Task: estimate the r²SCAN+rVV10 result for WTaSe₂Te₂ [P6̄m2].
Answer: DOS near E_F (about ±0.2 eV) 0.649 states/eV per atom